Calculated properties

Within LAK, MoTi2C2Si (P6_3mc, no. 186) (remark: doubtful: it includes the strain energy of another functional's geometry) is found to have a formation energy of -0.64 eV per atom. YScN2 (P2/m, no. 10) was studied in PBEsol, where its formation energy equals -1.93 eV per atom. Experimentally, YP (Fm-3m) has a formation enthalpy of -73.7 kcal/mol, or -1.6 eV/atom (NaCl type). Within PBE, YP (Fm-3m, no. 225) is found to have a formation energy of -1.67 eV per atom. Within r²SCAN, InBNAs (P3m1, no. 156) is found to have a formation energy of -0.17 eV per atom. Within PBE+U, Fe2SrGe2O7 (Cmcm, no. 63) is found to have a formation energy of -2.19 eV per atom. Within PBEsol, Ni2PtIrSi4 (Pm, no. 6) is found to have a formation energy of -0.68 eV per atom. Ru3Cu2 (P-3m1) was studied in PBEsol (remark: doubtful: it includes the strain energy of another functional's geometry), where its formation energy equals 0.88 eV per atom. Within MACE-MPA-0 (machine-learned potential), ScCuO2 (P4/mmm, no. 123) (remark: doubtful: it includes the strain energy of another functional's geometry) is found to have a formation energy of -1.97 eV per atom. Within PBEsol, Co2NBr (P3m1) (remark: doubtful) is found to have a formation energy of 0.15 eV per atom. PdNiGe (P4/nmm, no. 129) was studied in PBEsol, where its formation energy equals -0.51 eV per atom. Ru5Nb4Ti (P4/mmm, no. 123) was studied in r²SCAN, where its formation energy equals -0.36 eV per atom. Within PET-MAD-S 1.6+D3(BJ) (machine-learned potential), In2PAs (P3m1, no. 156) (P3m1-type order, 17% pairs of dissimilar atoms) is found to have a formation energy of -0.36 eV per atom. Within PBE, In9Ni4Tb11 (Cmmm, no. 65) is found to have a formation energy of -0.53 eV per atom. Within LDA, Cd2SSe (P4/mmm, no. 123) is found to have a formation energy of -0.51 eV per atom. Within PBE, WTiO5 (Amm2, no. 38) (remark: doubtful: it includes the strain energy of another functional's geometry) is found to have a formation energy of -2.44 eV per atom. Within WC, Ga2InAlO6 (R3, no. 146) (remark: doubtful: it includes the strain energy of another functional's geometry) is found to have a formation energy of -2.09 eV per atom. Nb2TaN3 (Amm2, no. 38) was studied in PBE, where its formation energy equals -1.12 eV per atom. Measurements on TiN (NaCl type, Fm-3m) find a formation enthalpy of -336 kJ/mol (298 K). Within WC, TiN (F-43m) is found to have a formation energy of -1.58 eV per atom. WMoO4 (P-6m2) was studied in PBE (remark: doubtful: it includes the strain energy of another functional's geometry), where its formation energy equals -1.91 eV per atom. Within PBE, Ni4SrAs6 (C2/c, no. 15) is found to have a formation energy of -0.38 eV per atom. Within MS2, Hg3Se2Te (P-3m1, no. 164) (remark: doubtful: it includes the strain energy of another functional's geometry) is found to have a formation energy of -0.06 eV per atom. Co9Cu (Amm2) was studied in PBE, where its formation energy equals 0.04 eV per atom. GaSiGe2 (P1) (P1 order with 50% unlike pairs) was studied in LDA, where its formation energy equals 0.17 eV per atom. Within LDA, CrWSe4 (P-6m2, no. 187) (remark: doubtful: it includes the strain energy of another functional's geometry) is found to have a formation energy of -0.55 eV per atom. Within rSCAN, CuAu-ordered InGaP2 (P-4m2) (remark: doubtful: it includes the strain energy of another functional's geometry) is found to have a formation energy of -0.42 eV per atom. Within PBEsol, Sn5Si3 (P-43m, no. 215) is found to have a formation energy of 0.13 eV per atom. Within LDA, VZrN2 (P4/mmm, no. 123) (remark: doubtful: it includes the strain energy of another functional's geometry) is found to have a formation energy of -1.63 eV per atom. Experimentally, TiCdO3 (α) has a formation enthalpy of -294.42 kcal/mol (298 K). Within r²SCAN, TiCdO3 (R3c, no. 161) is found to have a formation energy of -2.52 eV per atom. Within r²SCAN, W3Ag (P2/m) (remark: doubtful: it includes the strain energy of another functional's geometry) is found to have a formation energy of 0.51 eV per atom. In experiments on CdTe (zincblende, F-43m), the formation enthalpy is -22.1 kcal/mol. NaCl-type CdTe was studied in r2SCAN+D4 (remark: doubtful: it includes the strain energy of another functional's geometry), where its formation energy equals -0.39 eV per atom. Within r²SCAN, Os2LiK2O6 (R-3, no. 148) (remark: doubtful: it includes the strain energy of another functional's geometry) is found to have a formation energy of -1.38 eV per atom. Within r2SCAN+D4, BiSbSe3 (R3m) is found to have a formation energy of -0.35 eV per atom.